Ba8CuN2 [C2/m] by r2SCAN+rVV10 => N quadrupolar coupling constant C$_Q$ (absolute value) 0.249 MHz, frequency of the uppermost N NQR line 0.247 MHz
SnFe$_2$Sr$_3$O$_9$ [P-3m1, #164] by r2SCAN+U => imaginary part of the dielectric constant due to interband transitions at 3 eV 4.9, imaginary part of the dielectric constant due to interband transitions at 5 eV 0.86
InBi$_3$O$_6$ [R-3, #148] by r2SCAN => bulk elastic modulus 69 GPa
TcPuB$_4$ [Pbam, #55] by r2SCAN => cell volume per atom 10.4 Å^3/atom
InMg$_{14}$Sc [P4/mmm, #123] by r2SCAN => Drude plasma frequency 5.33 eV, square root of the mean-square Fermi velocity 6.78 ×10⁵ m/s, ρλ 12.6 ×10⁻¹⁶ Ω m², lowest Drude plasma frequency 5.16 eV, highest plasma frequency ω$_p$ in any direction 5.65 eV, ρλ along the most favorable axis 11.4 ×10⁻¹⁶ Ω m²
Ba2GeAs2 [P21/c] by r2SCAN + SOC => hole-band spin splitting 0.00 meV, valence-band spin-splitting coefficient α 0.00 eV Å, energy separation of the spin-split conduction bands 0.00 meV, SOC-induced spin-splitting parameter α (conduction band) 0.00 eV Å
Y5SeS4 [C2/m] by r2SCAN => 4d orbital population per Y atom (occupied states) 2.2, 4p orbital population per Se atom (occupied states) 4.6, occupied Se 4p band centre relative to E$_F$ -5.11 eV, 3p orbital population per S atom (occupied states) 4.6, occupied S 3p band centre relative to E$_F$ -5.62 eV
Zn$_9$Co$_4$ [I-43m, #217] by r2SCAN => μ$_{0M}$ 0.44 T, spin polarization at E$_F$ -24 %
Al$_3$MoNb$_{12}$ [Pmmm, #47] by r2SCAN => imaginary part of the dielectric constant due to interband transitions at 3 eV 17, imaginary part of the dielectric constant due to interband transitions at 5 eV 12
LiCeF5 [I41/a] by r2SCAN shifted to the HSE06 gap => absorption threshold for vertical transitions at α = 1 μm⁻¹ 4.52 eV, theoretical absorption onset relative to the band gap 0.01 eV, absorption threshold for vertical transitions at α = 10 μm⁻¹ 4.58 eV, absorption coefficient at 589 nm from direct transitions 0.00 per μm, ideal solar conversion efficiency of a 0.5 micron thick PV cell without phonon-assisted absorption 0.0 %
TaRb$_2$CsPo$_4$ [I-42m, #121] by HSE06 => theoretical bandgap energy 1.70 eV
Na2UMoO6 [P21/c] by r2SCAN+U => 2p orbital population per O atom (occupied states) 4.8, occupied O 2p band centre relative to the VBM -3.87 eV